We ran r2SCAN+rVV10 on rev-vdW-DF2 geometries on an ordered monolayer of the alkyne C14H26 (R-C≡CH → RCC* + ½ H2, R = dodecyl) on bare Pt(111) surface (5 molecules per nm², 1 per cell) (remark: not checked against measurements) and found that its average reaction energy per adsorbate (uncoated surface and gas as reference, negative = favourable) is -2.46 eV and its substrate work function before coating is 5.84 eV. When an ordered monolayer of the sulfonic acid C4H10O3S (R-SO3H → RSO3* + H*, R = butyl, H* on a surface anion) on pristine (10-10) face of AlN (3.24 molecules per nm², 1 per cell) is calculated with optB88-vdW on rev-vdW-DF2 geometries (remark: not checked against measurements), the average reaction energy per adsorbate (uncoated surface and gas as reference, negative = favourable) is -5.53 eV. We ran optB88-vdW on rev-vdW-DF2 geometries on an ordered monolayer of the alcohol C8H18O (R-OH → RO* + H*, R = octyl, H* on a surface anion) on bare tetragonal SrTiO3(001), SrO-ended (3.3 molecules per nm², 1 per cell) (remark: not checked against measurements) and found that its average reaction energy per adsorbate (uncoated surface and gas as reference, negative = favourable) is -2.18 eV. When an ordered monolayer of the sulfonic acid C8H18O3S (R-SO3H → RSO3* + H*, R = octyl, H* on a surface anion) on bare (001)-oriented monoclinic ZrO2 surface (2.48 molecules per nm², 2 per cell) is calculated with BEEF-vdW on rev-vdW-DF2 geometries (remark: not checked against measurements; the surface may rebuild to a lower form; includes a rearrangement of the surface), the average reaction energy per adsorbate (uncoated surface and gas as reference, negative = favourable) is -2.72 eV. We ran rev-vdW-DF2 on an ordered monolayer of the sulfonic acid C4H10O3S (R-SO3H → RSO3* + H*, R = butyl, H* on a surface anion) on clean rutile TiO2 (110) surface (3.49 molecules per nm², 2 per cell) (remark: not checked against measurements; sensitive to the slab's thickness) and found that its average reaction energy per adsorbate (uncoated surface and gas as reference, negative = favourable) is -2.13 eV and its grafting energy per unit area from the vapour onto the ungrafted surface (negative = favourable) is -7.4 eV/nm². We ran optB88-vdW on rev-vdW-DF2 geometries on an ordered monolayer of the thiol C11H25NS (R-SH → RS* + ½ H2, R = 11-aminoundecyl) on bare Ni(111) (5.5 molecules per nm², 2 per cell) (remark: not checked against measurements) and found that its average reaction energy per adsorbate (uncoated surface and gas as reference, negative = favourable) is -3.01 eV. When an ordered monolayer of the carboxylic acid C13H23F3O2 (R-COOH → RCOO* + ½ H2, R = 12,12,12-trifluorododecyl) on bare Ir(111) surface (3.14 molecules per nm², 1 per cell) is calculated with r2SCAN+rVV10 on rev-vdW-DF2 geometries (remark: not checked against measurements; a thicker slab probably binds a little more strongly), the average reaction energy per adsorbate (uncoated surface and gas as reference, negative = favourable) is -1.90 eV. We ran BEEF-vdW on rev-vdW-DF2 geometries on an ordered monolayer of the alcohol C4H10O (R-OH → RO* + ½ H2, R = butyl) on bare Au(111) (5.49 molecules per nm², 2 per cell) (remark: not checked against measurements; without the herringbone reconstruction) and found that its average reaction energy per adsorbate (uncoated surface and gas as reference, negative = favourable) is 1.03 eV and its substrate work function before coating is 5.37 eV. When an ordered monolayer of the carboxylic acid C7HF5O2 (R-COOH → RCOO* + ½ H2, R = pentafluorophenyl) on bare Ta(110) surface (3.72 molecules per nm², 2 per cell) is calculated with BEEF-vdW on rev-vdW-DF2 geometries (remark: not checked against measurements; a carboxylate has bent over, and binds through its carbon too), the average reaction energy per adsorbate (uncoated surface and gas as reference, negative = favourable) is -3.28 eV. When an ordered monolayer of the phosphonic acid C6H7O3P (R-PO(OH)2 → RPO3H* + ½ H2, R = phenyl) on pristine (100) face of ZrN (3.18 molecules per nm², 1 per cell) is calculated with optB88-vdW on rev-vdW-DF2 geometries (remark: not checked against measurements), the average reaction energy per adsorbate (uncoated surface and gas as reference, negative = favourable) is -4.47 eV. When an ordered monolayer of the carboxylic acid C19H38O2 (R-COOH → RCOO* + H*, R = octadecyl, H* on a surface anion) on clean rutile SnO2 (110) surface (3.11 molecules per nm², 2 per cell) is calculated with rev-vdW-DF2 (remark: not checked against measurements; sensitive to the slab's thickness), the average reaction energy per adsorbate (uncoated surface and gas as reference, negative = favourable) is -3.76 eV and the grafting energy per unit area from the vapour onto the ungrafted surface (negative = favourable) is -11.7 eV/nm². When an ordered monolayer of the alkyne C6H10 (C-H* + R-C≡CH → C-CH=CHR*, R = butyl) on diamond(111) with each outermost C atom bearing one H (3.65 molecules per nm², 1 per cell) is calculated with rev-vdW-DF2 (remark: not checked against measurements), the average reaction energy per adsorbate (uncoated surface and gas as reference, negative = favourable) is -1.48 eV and the grafting energy per unit area from the vapour onto the ungrafted surface (negative = favourable) is -5.4 eV/nm². When an ordered monolayer of the sulfonic acid C10H5F17O3S (R-SO3H → RSO3* + H*, R = 1H,1H,2H,2H-perfluorodecyl, H* on a surface anion) on uncovered (10-10) surface of hexagonal wurtzite-type ZnO (2.98 molecules per nm², 1 per cell) is calculated with rev-vdW-DF2 (remark: not checked against measurements), the average reaction energy per adsorbate (uncoated surface and gas as reference, negative = favourable) is -3.42 eV and the grafting energy per unit area from the vapour onto the ungrafted surface (negative = favourable) is -10.2 eV/nm². We ran r2SCAN+rVV10 on rev-vdW-DF2 geometries on an ordered monolayer of the amine C12H27N (R-NH2 → RNH2*, R = dodecyl) on bare Pd(111) (3.81 molecules per nm², 1 per cell) (remark: not checked against measurements; r2SCAN+rVV10's magnetism here may be an artefact) and found that its average reaction energy per adsorbate (uncoated surface and gas as reference, negative = favourable) is -2.10 eV and its substrate work function before coating is 5.35 eV. When an ordered monolayer of the amine C10H6F17N (R-NH2 → RNH2*, R = 1H,1H,2H,2H-perfluorodecyl) on bare Ti(0001) (3.37 molecules per nm², 1 per cell) is calculated with BEEF-vdW on rev-vdW-DF2 geometries (remark: not checked against measurements; r2SCAN+rVV10's magnetism here may be an artefact; without spin, though the layer may be magnetic), the average reaction energy per adsorbate (uncoated surface and gas as reference, negative = favourable) is -1.83 eV. When an ordered monolayer of the carboxylic acid C9H18O2 (R-COOH → RCOO* + ½ H2, R = octyl) on pristine (100) face of TiC (3.57 molecules per nm², 1 per cell) is calculated with r2SCAN+rVV10 on rev-vdW-DF2 geometries (remark: not checked against measurements), the average reaction energy per adsorbate (uncoated surface and gas as reference, negative = favourable) is -1.68 eV and the substrate work function before coating is 4.57 eV.